DFT results

AuIr<sub>2</sub>La<sub>3</sub>Mg<sub>3</sub> (P31m), neutral native magnesium interstitial, 27 atoms per supercell by HISS → density of electronic states g(E) within roughly 0.4 eV on either side of the Fermi level 0.503 states/eV per atom
HfNiP (P6<sub>3</sub>/mmc) by PET-OMat-S (machine-learned potential) → average volume per atom 14.5 Å3/atom